## the gas-phase reaction SiMeCl3 → SiMeCl2 + Cl
a collision-limit estimate on PBE0-D3(BJ) results
remark: not checked against measurements
log10 of an upper bound on the high-pressure rate constant in s⁻¹ (200 °C): -32.7
log10 of an upper bound on the high-pressure rate constant in s⁻¹ (300 °C): -23.9
log10 of an upper bound on the high-pressure rate constant in s⁻¹ (400 °C): -17.7

## gas-phase reaction Mg(acac)2(NHMe2) → Mg(acac)2 + HNMe2, acac: acetylacetonato
a collision-limit estimate on ωB97M(2)//PBE0-D3(BJ) results
remark: not checked against measurements
log10 of an upper bound on the high-pressure rate constant in s⁻¹ (200 °C): 10.2
log10 of an upper bound on the high-pressure rate constant in s⁻¹ (300 °C): 11.6
log10 of an upper bound on the high-pressure rate constant in s⁻¹ (400 °C): 12.5

## gas-phase reaction [Sr(Me-amd)2]2 → 2 Sr(Me-amd)2, Me-amd: N,N'-dimethylacetamidinato
a collision-limit estimate on r2SCAN-D4//PBE0-D3(BJ) results
remark: not checked against measurements
log10 of an upper bound on the high-pressure rate constant in s⁻¹ (200 °C): -0.9
log10 of an upper bound on the high-pressure rate constant in s⁻¹ (300 °C): 2.6
log10 of an upper bound on the high-pressure rate constant in s⁻¹ (400 °C): 5.1

## gas-phase reaction Zr(CH2Ph)(NMe2)3 → Zr(NMe2)3 + CH2Ph
a collision-limit estimate on ωB97M(2)//PBE0-D3(BJ) results
remark: not checked against measurements
log10 of an upper bound on the high-pressure rate constant in s⁻¹ (200 °C): -11.5
log10 of an upper bound on the high-pressure rate constant in s⁻¹ (300 °C): -6.0
log10 of an upper bound on the high-pressure rate constant in s⁻¹ (400 °C): -2.2

## the gas-phase reaction TaI → Ta + I
a collision-limit estimate on ωB97M(2)//PBE0-D3(BJ) results
remark: not checked against measurements; spin-orbit coupling is treated only roughly; a ground state's spin is unsure
log10 of an upper bound on the high-pressure rate constant in s⁻¹ (200 °C): -13.5
log10 of an upper bound on the high-pressure rate constant in s⁻¹ (300 °C): -8.7
log10 of an upper bound on the high-pressure rate constant in s⁻¹ (400 °C): -5.3

## gas-phase reaction [Zr(OiPr)4]2 → 2 Zr(OiPr)4
a collision-limit estimate on r2SCAN-D4//PBE0-D3(BJ) results
remark: not checked against measurements
log10 of an upper bound on the high-pressure rate constant in s⁻¹ (200 °C): 7.9
log10 of an upper bound on the high-pressure rate constant in s⁻¹ (300 °C): 10.7
log10 of an upper bound on the high-pressure rate constant in s⁻¹ (400 °C): 12.7

## the gas-phase reaction SiCl2(NMe3) → SiCl2 + NMe3
a collision-limit estimate on ωB97M-V//PBE0-D3(BJ) results
remark: not checked against measurements
log10 of an upper bound on the high-pressure rate constant in s⁻¹ (200 °C): 6.1
log10 of an upper bound on the high-pressure rate constant in s⁻¹ (300 °C): 8.2
log10 of an upper bound on the high-pressure rate constant in s⁻¹ (400 °C): 9.7

## the gas-phase reaction Zr(NH2)4 → Zr(NH2)3 + NH2
a collision-limit estimate on CCSD(T)//PBE0-D3(BJ) results
remark: not checked against measurements
log10 of an upper bound on the high-pressure rate constant in s⁻¹ (200 °C): -27.6
log10 of an upper bound on the high-pressure rate constant in s⁻¹ (300 °C): -19.8
log10 of an upper bound on the high-pressure rate constant in s⁻¹ (400 °C): -14.2

## gas-phase reaction Y(acnac)3 → Y(acnac)2 + acnac, acnac: 4-methylamino-3-penten-2-onato
a collision-limit estimate on ωB97M(2)//PBE0-D3(BJ) results
remark: not checked against measurements; the functionals disagree widely
log10 of an upper bound on the high-pressure rate constant in s⁻¹ (200 °C): -35.6
log10 of an upper bound on the high-pressure rate constant in s⁻¹ (300 °C): -25.7
log10 of an upper bound on the high-pressure rate constant in s⁻¹ (400 °C): -18.7

## gas-phase reaction In(NMe2)3 → In(NMe2)2 + NMe2
a collision-limit estimate on ωB97M(2)//PBE0-D3(BJ) results
remark: not checked against measurements
log10 of an upper bound on the high-pressure rate constant in s⁻¹ (200 °C): -6.2
log10 of an upper bound on the high-pressure rate constant in s⁻¹ (300 °C): -1.6
log10 of an upper bound on the high-pressure rate constant in s⁻¹ (400 °C): 1.6

## gas-phase reaction Rh(allyl)(chd) → Rh(allyl) + chd, chd: 1,3-cyclohexadiene
a collision-limit estimate on ωB97M-V//PBE0-D3(BJ) results
remark: not checked against measurements
log10 of an upper bound on the high-pressure rate constant in s⁻¹ (200 °C): -5.6
log10 of an upper bound on the high-pressure rate constant in s⁻¹ (300 °C): -1.2
log10 of an upper bound on the high-pressure rate constant in s⁻¹ (400 °C): 1.8

## gas-phase reaction Cu(nacnac)2 → Cu(nacnac) + nacnac, nacnac: N,N'-dimethyl-2,4-pentanediiminato
a collision-limit estimate on ωB97M(2)//PBE0-D3(BJ) results
remark: not checked against measurements
log10 of an upper bound on the high-pressure rate constant in s⁻¹ (200 °C): -4.2
log10 of an upper bound on the high-pressure rate constant in s⁻¹ (300 °C): 0.3
log10 of an upper bound on the high-pressure rate constant in s⁻¹ (400 °C): 3.4